Calculated properties

[PBEsol ΔSCF on r2SCAN+rVV10 geometries] monoclinic HfO2 (-111) surface after fluorination (18.3 × 10¹⁴ F atoms/cm²), surface Hf atom (bonded to 4 F and 4 O; 2.2 Å below the adsorbate-free surface's top heavy atom) beside intact adsorbed H2S, adsorbed at an areal density of 0.76/nm² (remark: its lab check passed, but had no case like this; the surface is metastable, as it has a lower form; its calibration, in a metal, may not carry over; a bond of the surface opens; less sure for a transition metal in a compound): core-level Hf 4f7/2 binding energy (from the vacuum level of the adsorbate-free surface, calibrated to one measured line) = 24.25 eV